Computed values

rev-vdW-DF2 gives the surface reaction WCl5* + Si* ⟶ WCl4* + SiCl* over Si-terminated tetragonal WSi2(112) with 14.5 nm⁻² of preadsorbed Si (cell cross-section 1.24 nm^2) (remark: this method missed its lab check on clean surfaces' barriers; the surface itself rearranges; an adsorbed state may be short-lived; the layer rearranges into a lower form than its reference; the barrier may be too high, as the path starts above the reactants' lowest state; the search may have missed a lower arrangement of the layer; the path may rise further; only an estimate, as no saddle converged; further bonds break past the saddle) a reverse activation barrier from the separately adsorbed products of 2.31 eV.